Calculated properties

HSE03 run on Bi2CaO4 (C2/m), (001) facet, 6.1 Å thin film finished: computed band gap = 3.25 eV
HISS run on W5Ta3 (P4/mmm), (110) facet, 9.0 Å thin film finished: computed band gap = 0.00 eV
HSEsol run on YLaMg (I4mm), (100) facet, 5.6 Å thin film finished: computed band gap = 0.00 eV
PBEsol run on Ag4BaAs2 (P42/mnm), (001) facet, 10.7 Å thin film finished: computed band gap = 0.00 eV
r2SCAN run on yttrium disilicide (YSi2), slab cut parallel to the (10-11) plane, ca. 8 Å thick, outermost silicon exchanged for tin finished: computed band gap = 0.00 eV
HSE06 run on Zn2Ag3F8 (C2/m), (010) facet, 9.6 Å thin film finished: computed band gap = 0.00 eV
HSE06 run on Ta3Zn2N (P4132), (001) surface, 6.9 Å film finished: computed band gap = 0.00 eV
WC run on SnCoLa5 (P4/mmm) finished: computed band gap = 0.00 eV
r2SCAN run on AlTi2 (P-62m), (10-10) facet, 4.3 Å thin film finished: computed band gap = 0.00 eV
HSE06 run on CoBa2N2, slab cut parallel to the (001) plane, ~13 Å thick, indexed on the ordered crystal's axes, outermost N replaced by C finished: computed band gap = 1.17 eV
mBEEF run on CoPTe (P21/c), (010) facet, 14.4 Å thin film (remark: doubtful: so small a gap may close between the k-points) finished: computed band gap = 0.07 eV
HSE06 run on Pt4Sr2Si3 (I-4m2), (100) facet, 6.2 Å thin film finished: computed band gap = 0.00 eV
optB88-vdW run on SnPd5Te2 (I4/mmm) finished: computed band gap = 0.00 eV
HSE06+D3 run on LaTlI (P-3m1), sheet, 2 layers finished: computed band gap = 0.60 eV
PBEsol run on TmTl, (110) film, about 11 Å thick, with Zn for the outermost Tl finished: computed band gap = 0.00 eV
HSE06 run on CuPrSb2 (P4/nmm) finished: computed band gap = 0.00 eV
HISS run on GaNi2AgF8 (Cmmm) finished: computed band gap = 4.31 eV
HSE06 run on Pt4PdZn5 (P4/mmm), (110) surface, 6.0 Å film finished: computed band gap = 0.00 eV
HISS run on B11 AgTi, (101) facet, 8.1 Å thin film finished: computed band gap = 0.00 eV
r2SCAN+D4 run on MgTe (R-3m), sheet, 1 layer finished: computed band gap = 3.46 eV [expt.: bulk MgTe (zincblende, F-43m): band gap 3.4 eV (direct, low temperature)]
PBEsol+D3 run on thallium gallium selenide (TlGaSe2) (I4/mcm) finished: computed band gap = 0.28 eV [expt.: TlGaSe2 (monoclinic, C2/c): band gap 1.95 eV (indirect)]
HSE12 run on In2PdSc (C2/m), (110) facet, 6.7 Å thin film finished: computed band gap = 0.00 eV
r2SCAN+D3(BJ) run on elemental sulfur (S) (C2/c) finished: computed band gap = 1.77 eV [expt.: S (native sulfur, Fddd): band gap 2.6 eV (approximate)]
PBEsol run on PbTe2 (I4/mcm), (100) facet, 10.3 Å thin film finished: computed band gap = 0.00 eV
HSE06 run on Mo5V4Ta (P4/mmm) finished: computed band gap = 0.00 eV
HSE06 run on Ga3Al2As3PSb (C2) finished: computed band gap = 1.45 eV
HSE12 run on Sc4Pd2CuIn (R-3m), (10-10) surface, 5.4 Å film finished: computed band gap = 0.00 eV
r2SCAN+D3(BJ) run on PtTeSe4 (C2/m), 2D form, number of layers: 3 (remark: doubtful: the gap is so narrow that the bands may be crossed or inverted) finished: computed band gap = 0.13 eV
MS-B86bl run on MgOsO4 (Cmmm), (010) surface, 13.0 Å film finished: computed band gap = 0.00 eV
HSE06+D3(BJ) run on ordered Pd3Te0.5Se3.5 (Cm) finished: computed band gap = 0.00 eV
SCAN run on V2WGe6 (C222) finished: computed band gap = 0.00 eV
HSE06 run on ordered Sn0.5Ge0.5Se0.125S0.125Te0.75 (Pm) finished: computed band gap = 0.43 eV